Cs2MoI6 in P-3m1 / r²SCAN / average DOS within approximately ±0.4 eV of the Fermi level 0.548 states/eV per atom / spin polarisation in the vicinity of the Fermi level 67.76 % / maximum atom-resolved spin moment 1.962 μ_B
AgCu6In in P-6m2 / PET-MAD-S 1.6 (machine-learned potential) / c44 40.78 GPa / ν_H 0.378 / polycrystalline longitudinal sound velocity 4.108 km/s / S-wave velocity of the polycrystalline material 1.819 km/s / θ_D from elastic constants 257.4 K
SrCaGe2O6 in Pmma, 2 + 2 superlattice / r²SCAN / formation energy -2.43 eV per atom
Cr2CN in No. 187, superlattice with 1/1 periodicity / PET-OMat-S (machine-learned potential) / formation energy -0.29 eV per atom